Computed values

Formula  Symmetry  Case  Method  Remark  Magnetic moment [μB per atom]
Na2ScMnSe4  P2/m  -  PBEsol  -  0.5
Ba3CaFe2O9  P-3m1  -  HISS  -  0.0
ZrCo2As2  I4/mmm  at the lattice parameters of ZrCo2P2  BLYP  -  0.2
VSSe  P3m1  at the lattice parameters of HfSSe  r²SCAN+rVV10  -  0.4
AgFe2IO6  R3  -  HSE06  -  0.0
Ba2ScFeO6  Fm-3m  -  AM05  not the ground state  0.3
GdSnN  P4/nmm  P = 0.5 GPa  WC  -  2.2
NiWO4  P2/c  -1% biaxial strain in the (001) plane  PBEsol  not the ground state  0.3
CoCu4  C2/m  -  LDA  -  0.3
Sc4HfTiCo6  I4/mmm  -  vdW-DF2  -  0.2
Fe4Ir  I4/m  uniaxial [110] strain of +3%  PBEsol  -  2.1
TiPt2Se4Te2  P-3m1  uniaxial [11-20] strain of -1%  v2-sregTM  -  0.0
YNi3Au2  P6/mmm  at the lattice parameters of YNi3Cu2  PBEsol  -  0.0
LiCoBr4  I-4  -  HSE06  -  0.0
CrMoSi4C6  P3m1  -  LDA  -  0.2
Fe2CoIr6  P-31m  -  LDA  -  0.7